Relaxed structures from a DFT study of these cases:
- an S vacancy with added F near the interface of amorphous HfO2 on monolayer WS2
- an S vacancy near the interface of amorphous HfO2 on monolayer WS2

They can include metastable forms and reference structures, such as a clean host or a free molecule. Learned potentials proposed many of the starting structures, and made any amorphous part.

A periodic cell (FH8Hf46O96S31W16, charge -1), relaxed in r2SCAN+rVV10:
198
Lattice="12.6808 0 0 0 10.9819 0 0 0 19.6542" pbc="T T T"
S 3.92 1.241 1.359
S 2.33 3.974 1.431
S 5.503 3.988 1.446
S 2.317 9.513 1.434
S 0.745 1.216 1.478
S 7.097 1.232 1.512
S 8.684 4.002 1.546
S 11.829 3.983 1.502
S 0.738 6.736 1.454
S 3.924 6.74 1.452
S 7.11 6.765 1.532
S 10.249 6.751 1.531
S 5.513 9.518 1.492
S 11.812 9.513 1.505
S 10.253 1.251 1.591
S 8.653 9.524 1.582
W 3.916 3.008 2.949
W 2.399 0.368 2.981
W 5.421 0.384 3.005
W 0.776 3.058 3.033
W 2.342 5.81 3.002
W 5.49 5.817 3.032
W 0.747 8.569 3.017
W 3.905 8.595 3.011
W 11.874 0.33 3.104
W 8.65 0.352 3.143
W 7.057 3.072 3.058
W 10.27 3.097 3.114
W 8.665 5.837 3.101
W 11.861 5.827 3.055
W 7.053 8.585 3.095
W 10.262 8.576 3.092
S 0.872 1.248 4.604
S 6.96 1.267 4.642
S 2.392 3.933 4.556
S 5.426 3.935 4.572
S 11.9 4.01 4.625
S 0.795 6.734 4.586
S 3.902 6.75 4.572
S 7.039 6.738 4.634
S 10.278 6.734 4.648
S 2.343 9.524 4.552
S 11.879 9.461 4.621
S 5.418 9.561 4.605
S 10.286 1.269 4.687
S 8.638 3.998 4.654
S 8.646 9.464 4.654
F 3.541 0.468 6.051
H 9.014 10.121 6.718
H 11.318 7.583 7.046
H 9.116 3.461 7.17
O 12.07 10.735 7.211
O 12.196 2.606 7.32
O 2.825 2.556 7.418
O 12.228 7.624 7.364
O 9.329 10.756 7.372
Hf 10.855 1.23 7.52
H 6.408 5.481 7.495
O 1.649 4.898 7.635
O 6.891 6.324 7.587
O 3.79 6.567 7.729
O 5.505 3.922 7.846
O 4.525 9.759 7.846
O 9.06 2.849 7.923
O 2.085 9.796 7.896
Hf 3.314 0.625 8.003
O 5.374 1.134 8.232
Hf 3.69 4.616 8.296
O 11.127 5.041 8.326
Hf 1.132 2.977 8.408
Hf 0.176 9.393 8.379
O 7.727 8.999 8.505
Hf 0.204 5.934 8.567
Hf 3.417 8.241 8.624
Hf 6.778 2.636 8.672
Hf 6.144 10.244 8.861
O 1.421 7.602 9.062
O 1.219 1.136 9.156
O 7.684 0.72 9.265
Hf 7.368 7.056 9.302
O 10.635 0.76 9.425
O 10.874 8.886 9.443
Hf 9.269 10.081 9.421
O 9.291 6.49 9.458
Hf 9.771 4.449 9.634
O 7.647 4.479 9.588
O 5.481 8.101 9.618
O 3.029 3.272 9.754
O 0.662 4.361 9.891
O 3.349 0.179 10.199
O 3.94 5.532 10.216
O 0.6 9.803 10.342
O 6.129 2.587 10.54
O 12.356 6.621 10.496
O 11.289 3.238 10.593
O 3.214 8.319 10.749
O 5.989 10.607 10.796
O 8.606 8.58 10.882
O 8.741 2.702 11.011
Hf 10.388 7.406 10.969
Hf 1.418 0.611 11.081
O 6.681 6.266 11.163
Hf 1.037 8.046 11.171
Hf 10.511 1.599 11.315
Hf 4.789 7.013 11.292
O 9.071 10.968 11.332
Hf 7.299 1.107 11.425
O 10.423 5.386 11.404
Hf 3.185 4.061 11.551
Hf 7.038 4.202 11.584
Hf 12.368 4.733 11.66
Hf 4.193 10.245 11.782
O 1.692 5.432 12.005
O 1.982 2.338 12.129
O 12.251 0.818 12.178
O 11.815 8.35 12.159
O 5.122 4.257 12.386
O 2.233 10.302 12.446
O 5.367 8.66 12.501
Hf 8.453 9.351 12.781
O 4.703 0.677 13.02
O 9.474 7.445 13.023
O 1.711 7.929 13.023
O 7.069 2.466 13.052
O 8.387 4.73 13.068
O 3.95 6.561 13.157
O 7.313 10.917 13.185
O 10.004 1.755 13.301
O 12.48 3.625 13.396
O 10.143 9.89 13.554
O 12.37 6.205 13.661
O 2.983 4.064 13.751
Hf 1.979 6.124 14.004
Hf 11.387 0.423 14.123
Hf 1.518 2.636 14.146
Hf 11.257 7.999 14.084
Hf 8.732 3.062 14.297
O 6.218 6.022 14.258
Hf 5.203 7.805 14.332
Hf 6.059 0.949 14.418
Hf 8.25 6.342 14.419
O 7.376 8.373 14.404
Hf 1.803 9.514 14.358
Hf 4.842 4.531 14.499
O 12.453 9.651 14.567
O 1.928 0.594 14.675
O 3.736 9.143 14.856
O 4.987 2.555 15.164
Hf 11.757 4.829 15.184
O 10.184 6.215 15.165
O 1.131 4.622 15.345
O 12.645 1.799 15.363
O 1.542 7.597 15.37
O 7.711 1.831 15.538
O 10.379 3.315 15.483
O 8.004 4.581 15.54
O 3.623 5.898 15.512
O 5.893 10.362 15.652
O 10.393 0.583 15.812
O 10.138 8.754 15.895
O 2.464 2.647 16.13
O 12.184 6.592 16.425
O 5.434 7.87 16.372
O 8.051 7.01 16.517
O 5.476 4.556 16.637
Hf 7.253 8.964 16.567
O 1.839 9.726 16.649
Hf 1.478 0.771 16.725
Hf 4.082 9.563 16.853
Hf 11.417 2.142 17.045
Hf 4.424 2.505 17.123
Hf 10.378 7.159 17.133
O 12.021 4.138 17.178
Hf 1.032 7.786 17.249
O 8.281 10.559 17.186
O 3.533 0.582 17.316
Hf 1.425 4.037 17.309
Hf 7.386 5.13 17.347
O 12.269 0.183 17.442
Hf 10.471 10.228 17.353
Hf 7.931 1.599 17.495
Hf 3.985 6.042 17.483
O 3.257 7.975 17.821
O 5.988 1.591 17.933
O 1.824 5.978 17.875
O 11.846 8.514 17.932
O 0.75 2.268 18.029
O 3.445 4.046 18.086
O 5.854 9.525 18.135
O 9.928 1.353 18.186
O 7.97 3.48 18.156
O 9.371 5.68 18.228
O 9.26 8.575 18.326
O 5.843 6.171 18.532
H 6.034 10.412 18.486
H 9.757 4.883 18.608
H 6.022 6.989 19.012
H 9.197 8.449 19.278

A periodic cell (FH8Hf46O96S31W16, charge -2, net moment 1 μB), relaxed in r2SCAN+rVV10:
198
Lattice="12.6808 0 0 0 10.9819 0 0 0 19.6542" pbc="T T T"
S 4.358 1.412 1.343
S 2.747 4.15 1.441
S 6.006 4.155 1.405
S 9.162 4.093 1.513
S 12.316 4.096 1.516
S 1.209 6.889 1.478
S 4.363 6.915 1.484
S 7.565 6.894 1.469
S 10.733 6.862 1.489
S 12.318 9.642 1.515
S 2.796 9.689 1.536
S 9.153 9.654 1.539
S 1.266 1.317 1.574
S 7.48 1.314 1.56
S 10.738 1.381 1.562
S 5.969 9.703 1.569
W 4.398 3.218 2.872
W 7.52 3.217 3.031
W 9.129 5.949 3.045
W 2.8 5.956 3.031
W 5.966 5.963 3.01
W 12.305 0.447 3.125
W 2.984 0.532 3.11
W 5.732 0.55 3.118
W 9.143 0.473 3.113
W 1.244 3.199 3.07
W 10.735 3.212 3.109
W 12.327 5.95 3.055
W 1.206 8.692 3.063
W 4.381 8.715 3.073
W 7.564 8.69 3.062
W 10.744 8.691 3.058
S 5.906 4.083 4.548
S 1.293 1.363 4.64
S 7.44 1.393 4.638
S 2.895 4.065 4.568
S 9.098 4.127 4.622
S 12.349 4.137 4.637
S 1.242 6.85 4.622
S 10.718 6.849 4.605
S 4.392 6.859 4.594
S 7.535 6.851 4.603
S 2.8 9.606 4.641
S 5.97 9.616 4.644
S 9.139 9.579 4.606
S 12.326 9.574 4.631
S 10.705 1.387 4.699
F 4.363 0.868 4.806
H 8.984 10.133 6.669
H 11.377 7.455 6.843
H 8.984 3.406 7.141
O 2.53 2.09 7.273
O 11.939 10.7 7.312
O 12.06 2.606 7.393
H 6.303 5.446 7.401
O 12.179 7.531 7.38
O 9.179 10.762 7.377
Hf 10.728 1.216 7.512
O 1.607 4.779 7.636
O 6.709 6.309 7.585
O 3.669 6.622 7.663
O 5.353 3.886 7.814
O 4.332 9.794 7.842
O 8.934 2.842 7.935
O 1.93 9.785 7.993
Hf 3.129 0.534 8.307
O 5.193 1.103 8.282
Hf 3.612 4.726 8.272
Hf 1.058 2.869 8.361
O 11.034 5.001 8.368
Hf 12.677 9.303 8.418
O 7.584 8.972 8.501
Hf 0.124 5.839 8.571
Hf 6.615 2.601 8.656
Hf 3.279 8.227 8.652
Hf 6.003 10.214 8.851
O 1.324 7.514 9.091
O 7.522 0.683 9.262
O 1.067 1.125 9.315
Hf 7.22 7.04 9.28
O 10.458 0.748 9.435
O 9.136 6.441 9.441
O 10.732 8.857 9.439
Hf 9.123 10.066 9.409
O 3.007 3.217 9.615
O 7.491 4.429 9.583
Hf 9.623 4.408 9.619
O 5.319 8.089 9.6
O 0.623 4.277 9.931
O 3.725 5.569 10.169
O 3.198 0.193 10.323
O 0.473 9.71 10.381
O 5.978 2.549 10.532
O 12.204 6.557 10.459
O 11.145 3.206 10.595
O 3.083 8.305 10.788
O 5.819 10.574 10.791
O 8.463 8.544 10.872
O 8.582 2.665 11.018
Hf 10.234 7.363 10.957
O 6.526 6.238 11.127
Hf 1.2 0.537 11.2
Hf 0.904 7.939 11.195
Hf 10.334 1.575 11.317
Hf 4.643 6.976 11.317
O 8.898 10.935 11.33
Hf 7.128 1.075 11.435
O 10.273 5.348 11.4
Hf 2.958 4.025 11.454
Hf 6.868 4.171 11.57
Hf 12.217 4.69 11.647
Hf 4.064 10.194 11.86
O 1.534 5.47 11.983
O 1.819 2.319 12.11
O 11.664 8.272 12.15
O 12.07 0.776 12.204
O 4.905 4.27 12.291
O 5.267 8.615 12.504
O 2.108 10.261 12.509
Hf 8.287 9.307 12.78
O 8.228 4.692 13.047
O 9.312 7.405 13.011
O 4.576 0.632 13.064
O 6.888 2.448 13.053
O 1.545 7.908 13.056
O 3.787 6.568 13.159
O 7.166 10.89 13.201
O 9.837 1.714 13.306
O 12.339 3.603 13.384
O 9.983 9.846 13.536
O 2.811 4.053 13.697
O 12.226 6.175 13.678
Hf 1.822 6.097 14.014
Hf 11.211 0.383 14.149
Hf 11.089 7.958 14.086
Hf 1.361 2.618 14.157
O 6.06 5.973 14.198
Hf 8.568 3.032 14.3
Hf 8.093 6.301 14.411
Hf 5.064 7.768 14.354
O 7.225 8.329 14.414
Hf 1.645 9.473 14.404
Hf 5.932 0.903 14.472
Hf 4.674 4.495 14.461
O 12.286 9.609 14.562
O 1.751 0.566 14.68
O 3.595 9.115 14.861
O 4.819 2.524 15.135
Hf 11.601 4.798 15.196
O 10.035 6.185 15.155
O 0.979 4.588 15.345
O 12.475 1.784 15.356
O 1.393 7.557 15.401
O 10.222 3.288 15.473
O 7.848 4.546 15.52
O 3.478 5.859 15.49
O 7.563 1.803 15.554
O 5.744 10.308 15.688
O 10.219 0.555 15.818
O 9.971 8.719 15.888
O 2.299 2.62 16.12
O 12.024 6.563 16.443
O 5.282 7.808 16.375
O 7.899 6.941 16.491
O 5.334 4.529 16.59
Hf 7.122 8.893 16.628
Hf 1.322 0.746 16.732
O 1.682 9.697 16.66
Hf 3.945 9.537 16.872
Hf 11.257 2.108 17.056
Hf 4.271 2.49 17.107
Hf 10.21 7.129 17.139
O 8.121 10.535 17.148
O 11.865 4.106 17.174
O 3.385 0.555 17.292
Hf 1.269 4.01 17.318
Hf 0.869 7.754 17.277
O 12.111 0.144 17.408
Hf 7.25 5.079 17.351
Hf 10.297 10.201 17.372
Hf 7.776 1.557 17.533
Hf 3.853 6.022 17.47
O 3.099 7.941 17.804
O 5.835 1.605 17.9
O 1.672 5.949 17.857
O 11.639 8.49 17.943
O 0.584 2.234 18.018
O 3.296 4.033 18.042
O 7.894 3.441 18.126
O 9.786 1.272 18.197
O 9.204 5.672 18.24
O 5.699 9.4 18.162
O 8.988 8.532 18.265
O 5.72 6.089 18.507
H 9.563 4.934 18.749
H 5.889 10.157 18.733
H 5.874 6.728 19.214
H 8.878 8.428 19.218

A periodic cell (FH8Hf46O96S31W16, charge -3), relaxed in r2SCAN+rVV10:
198
Lattice="12.6808 0 0 0 10.9819 0 0 0 19.6542" pbc="T T T"
S 4.389 1.492 1.308
S 2.785 4.214 1.432
S 6.056 4.223 1.387
S 10.78 1.445 1.532
S 9.205 4.142 1.503
S 12.359 4.145 1.51
S 1.246 6.942 1.465
S 7.606 6.947 1.453
S 10.771 6.911 1.475
S 4.399 6.982 1.478
S 2.825 9.743 1.533
S 9.195 9.715 1.523
S 12.357 9.697 1.507
S 1.315 1.354 1.587
S 7.495 1.356 1.568
S 6.013 9.763 1.568
W 4.452 3.292 2.847
W 7.551 3.282 3.015
W 2.833 6.012 3.023
W 6.008 6.022 3
W 9.168 5.999 3.033
W 12.367 6.003 3.045
W 7.611 8.736 3.048
W 10.782 8.744 3.041
W 9.198 0.545 3.096
W 12.318 0.507 3.117
W 3.072 0.579 3.11
W 5.693 0.594 3.124
W 1.29 3.253 3.062
W 10.775 3.257 3.102
W 1.235 8.735 3.055
W 4.419 8.775 3.071
S 5.947 4.144 4.539
S 1.334 1.401 4.62
S 7.465 1.437 4.614
S 2.947 4.116 4.556
S 9.133 4.177 4.611
S 12.392 4.187 4.627
S 1.277 6.9 4.617
S 4.43 6.918 4.585
S 7.579 6.905 4.592
S 10.755 6.904 4.592
S 2.822 9.646 4.646
S 9.179 9.641 4.582
S 12.358 9.624 4.617
S 6.027 9.654 4.646
S 10.733 1.442 4.71
F 4.397 0.894 4.842
H 8.978 10.134 6.652
H 11.439 7.451 6.763
H 8.957 3.392 7.134
O 2.538 2.1 7.3
O 11.931 10.701 7.328
O 12.042 2.607 7.429
H 6.296 5.445 7.364
O 12.185 7.525 7.378
O 9.171 10.742 7.382
Hf 10.713 1.214 7.491
O 1.593 4.77 7.649
O 6.701 6.297 7.589
O 3.663 6.6 7.677
O 5.343 3.867 7.826
O 8.915 2.841 7.938
O 4.321 9.78 7.853
O 1.92 9.773 8.005
Hf 3.121 0.524 8.31
O 5.184 1.088 8.292
Hf 3.599 4.703 8.27
Hf 1.049 2.861 8.376
O 11.019 4.997 8.377
Hf 12.667 9.294 8.415
O 7.574 8.955 8.513
Hf 0.11 5.832 8.571
Hf 6.608 2.587 8.656
Hf 3.268 8.211 8.652
Hf 5.995 10.2 8.852
O 1.316 7.499 9.103
O 7.511 0.667 9.267
O 1.062 1.112 9.321
Hf 7.208 7.022 9.282
O 10.432 0.748 9.429
O 9.123 6.43 9.449
O 10.724 8.847 9.447
Hf 9.115 10.057 9.406
O 2.995 3.208 9.634
O 7.479 4.418 9.592
Hf 9.611 4.396 9.62
O 5.309 8.073 9.603
O 0.607 4.267 9.939
O 3.716 5.555 10.177
O 3.19 0.185 10.329
O 0.462 9.699 10.384
O 5.971 2.533 10.536
O 12.191 6.548 10.464
O 11.129 3.197 10.604
O 3.074 8.297 10.789
O 5.809 10.557 10.794
O 8.454 8.531 10.882
O 8.568 2.649 11.023
Hf 10.222 7.354 10.963
O 6.514 6.222 11.135
Hf 1.192 0.525 11.205
Hf 0.892 7.93 11.199
Hf 10.32 1.56 11.314
Hf 4.632 6.966 11.316
O 8.886 10.92 11.334
Hf 7.116 1.059 11.442
O 10.26 5.339 11.405
Hf 2.95 4.018 11.465
Hf 6.859 4.154 11.578
Hf 12.203 4.681 11.651
Hf 4.054 10.182 11.864
O 1.518 5.458 11.992
O 1.809 2.306 12.119
O 12.057 0.764 12.202
O 11.653 8.259 12.157
O 4.896 4.244 12.3
O 5.252 8.602 12.51
O 2.098 10.248 12.514
Hf 8.273 9.29 12.788
O 9.301 7.389 13.02
O 4.57 0.611 13.075
O 6.878 2.429 13.062
O 8.219 4.672 13.053
O 1.536 7.896 13.061
O 3.772 6.55 13.152
O 7.154 10.873 13.211
O 9.824 1.699 13.307
O 12.326 3.592 13.389
O 9.971 9.831 13.54
O 2.797 4.04 13.707
O 12.213 6.163 13.685
Hf 1.809 6.085 14.021
Hf 11.075 7.944 14.096
Hf 11.198 0.37 14.151
Hf 1.346 2.606 14.163
O 6.047 5.954 14.193
Hf 8.553 3.011 14.313
Hf 8.079 6.284 14.416
Hf 5.046 7.746 14.358
O 7.208 8.309 14.418
Hf 1.634 9.46 14.412
Hf 5.924 0.883 14.49
Hf 4.663 4.477 14.468
O 12.275 9.596 14.562
O 1.735 0.553 14.683
O 3.584 9.102 14.871
O 4.801 2.503 15.137
Hf 11.587 4.784 15.203
O 10.021 6.166 15.162
O 12.458 1.772 15.357
O 0.966 4.577 15.353
O 1.375 7.545 15.407
O 10.21 3.272 15.475
O 7.829 4.529 15.523
O 3.471 5.858 15.486
O 7.551 1.783 15.571
O 5.729 10.293 15.712
O 10.21 0.537 15.818
O 9.961 8.697 15.89
O 2.278 2.607 16.123
O 12.01 6.55 16.449
O 5.267 7.786 16.37
O 7.886 6.918 16.492
O 5.319 4.516 16.582
Hf 1.306 0.732 16.736
Hf 7.108 8.866 16.654
O 1.668 9.684 16.664
Hf 3.938 9.527 16.887
Hf 11.239 2.091 17.063
Hf 4.251 2.478 17.111
Hf 10.195 7.113 17.149
O 8.113 10.514 17.127
O 11.848 4.091 17.176
O 3.368 0.543 17.291
Hf 1.251 3.997 17.327
Hf 0.855 7.743 17.287
O 12.098 0.127 17.403
Hf 7.24 5.057 17.361
Hf 10.282 10.186 17.381
Hf 3.841 6.013 17.473
Hf 7.753 1.525 17.56
O 3.081 7.927 17.8
O 5.813 1.608 17.894
O 1.657 5.938 17.852
O 11.62 8.478 17.945
O 0.562 2.218 18.016
O 3.279 4.027 18.033
O 7.904 3.416 18.107
O 9.774 1.237 18.196
O 9.185 5.661 18.245
O 5.687 9.338 18.175
O 8.96 8.518 18.264
O 5.706 6.068 18.499
H 9.53 4.959 18.814
H 5.865 9.919 18.931
H 8.852 8.412 19.219
H 5.835 6.627 19.277

A periodic cell (FH8Hf46O96S31W16, charge -2, net moment 1 μB), relaxed in r2SCAN+rVV10:
198
Lattice="12.6808 0 0 0 10.9819 0 0 0 19.6542" pbc="T T T"
S 4.492 1.218 1.477
S 7.699 1.215 1.454
S 2.921 3.982 1.538
S 6.095 3.991 1.465
S 9.306 3.968 1.508
S 12.495 3.959 1.544
S 1.382 6.738 1.544
S 7.692 6.729 1.504
S 10.892 6.718 1.51
S 6.108 9.447 1.52
S 9.301 9.48 1.546
S 12.491 9.486 1.546
S 10.908 1.233 1.556
S 4.496 6.755 1.569
S 2.956 9.574 1.643
S 1.453 1.18 1.659
W 6.077 0.321 2.994
W 4.525 3.032 3.003
W 7.669 3.05 3.023
W 9.266 0.337 3.074
W 12.45 0.298 3.147
W 1.385 3.061 3.146
W 10.883 3.075 3.098
W 2.949 5.798 3.118
W 6.113 5.8 3.07
W 9.278 5.809 3.058
W 12.474 5.804 3.092
W 1.357 8.542 3.128
W 7.688 8.547 3.08
W 10.895 8.546 3.078
W 4.547 8.571 3.132
W 3.125 0.409 3.29
S 7.597 1.244 4.607
S 6.086 3.912 4.605
S 9.244 3.974 4.612
S 7.695 6.713 4.633
S 10.854 6.707 4.625
S 9.281 9.457 4.607
S 1.339 1.227 4.719
S 10.816 1.249 4.669
S 3.019 3.921 4.674
S 12.459 3.997 4.67
S 1.369 6.7 4.686
S 4.556 6.71 4.662
S 2.948 9.431 4.714
S 12.458 9.44 4.669
S 6.11 9.537 4.659
F 3.999 0.868 5.138
H 8.967 10.125 6.663
H 11.314 7.5 6.864
H 8.936 3.437 7.132
O 2.493 2.2 7.315
O 11.88 10.716 7.291
O 11.998 2.624 7.391
H 6.238 5.488 7.396
O 12.125 7.573 7.384
O 9.121 10.779 7.359
Hf 10.673 1.231 7.497
O 1.534 4.817 7.639
O 6.66 6.346 7.571
O 3.61 6.637 7.669
O 5.298 3.922 7.819
O 4.299 9.816 7.823
O 8.873 2.873 7.925
O 1.889 9.822 7.962
Hf 3.097 0.576 8.246
O 5.154 1.137 8.261
Hf 3.542 4.732 8.269
Hf 0.981 2.91 8.388
O 10.984 5.032 8.36
Hf 12.643 9.345 8.413
O 7.54 8.995 8.5
Hf 6.57 2.64 8.647
Hf 0.069 5.884 8.57
Hf 3.236 8.258 8.637
Hf 5.963 10.246 8.832
O 1.276 7.558 9.084
O 7.479 0.718 9.249
O 0.995 1.146 9.296
Hf 7.17 7.06 9.274
O 10.411 0.777 9.421
O 9.092 6.479 9.435
O 10.687 8.893 9.437
Hf 9.075 10.094 9.402
O 2.942 3.258 9.643
Hf 9.575 4.444 9.614
O 7.442 4.478 9.577
O 5.272 8.117 9.592
O 0.563 4.323 9.935
O 3.683 5.6 10.172
O 3.151 0.224 10.272
O 0.431 9.748 10.376
O 5.933 2.587 10.522
O 12.156 6.597 10.461
O 11.098 3.243 10.591
O 3.037 8.343 10.776
O 5.779 10.607 10.771
O 8.419 8.58 10.872
O 8.536 2.703 11.001
Hf 10.187 7.402 10.953
O 6.478 6.275 11.131
Hf 1.159 0.58 11.183
Hf 0.859 7.978 11.19
Hf 10.289 1.609 11.304
Hf 4.594 7.015 11.31
O 8.854 10.971 11.32
Hf 7.082 1.11 11.421
O 10.224 5.385 11.396
Hf 2.921 4.07 11.467
Hf 6.823 4.207 11.566
Hf 12.167 4.731 11.65
Hf 4.018 10.238 11.824
O 1.486 5.51 11.986
O 1.774 2.356 12.111
O 11.62 8.312 12.146
O 12.026 0.813 12.19
O 4.868 4.302 12.302
O 5.21 8.661 12.498
O 2.07 10.307 12.494
Hf 8.245 9.347 12.775
O 4.536 0.675 13.032
O 6.85 2.482 13.042
O 8.179 4.73 13.044
O 9.269 7.444 13.01
O 1.504 7.949 13.05
O 3.746 6.604 13.161
O 7.121 10.928 13.188
O 9.793 1.757 13.293
O 12.292 3.64 13.384
O 9.941 9.889 13.529
O 2.766 4.093 13.703
O 12.179 6.214 13.676
Hf 1.776 6.139 14.013
Hf 11.167 0.427 14.137
Hf 11.046 8 14.08
Hf 1.317 2.657 14.154
O 6.013 6.021 14.207
Hf 8.521 3.068 14.296
Hf 5.023 7.82 14.349
Hf 8.048 6.34 14.407
O 7.181 8.371 14.41
Hf 1.6 9.518 14.392
Hf 5.881 0.944 14.452
Hf 4.629 4.54 14.465
O 12.243 9.655 14.553
O 1.713 0.607 14.675
O 3.541 9.145 14.861
O 4.772 2.562 15.131
Hf 11.554 4.837 15.195
O 9.989 6.222 15.153
O 0.931 4.628 15.345
O 12.433 1.82 15.353
O 1.336 7.6 15.395
O 7.509 1.844 15.549
O 10.176 3.324 15.47
O 7.802 4.585 15.517
O 3.425 5.898 15.497
O 5.694 10.341 15.657
O 10.174 0.597 15.808
O 9.931 8.758 15.876
O 2.255 2.661 16.119
O 11.974 6.599 16.446
O 5.235 7.852 16.382
O 7.852 6.982 16.486
O 5.287 4.567 16.589
Hf 7.068 8.939 16.623
Hf 1.277 0.785 16.728
O 1.633 9.736 16.657
Hf 3.889 9.574 16.867
Hf 11.212 2.144 17.052
Hf 4.228 2.529 17.103
Hf 10.158 7.17 17.133
O 8.072 10.581 17.129
O 11.819 4.14 17.174
O 3.34 0.597 17.288
Hf 1.222 4.047 17.316
Hf 7.207 5.121 17.349
Hf 0.818 7.793 17.271
O 12.063 0.18 17.401
Hf 10.249 10.24 17.358
Hf 7.733 1.599 17.528
Hf 3.804 6.059 17.472
O 3.05 7.978 17.809
O 5.789 1.64 17.913
O 1.623 5.989 17.854
O 11.585 8.53 17.941
O 0.54 2.268 18.017
O 3.248 4.071 18.046
O 7.852 3.482 18.123
O 5.637 9.511 18.143
O 9.742 1.31 18.192
O 9.163 5.71 18.238
O 8.925 8.576 18.248
O 5.678 6.114 18.511
H 5.815 10.343 18.605
H 9.526 4.968 18.739
H 8.836 8.505 19.208
H 5.815 6.701 19.265
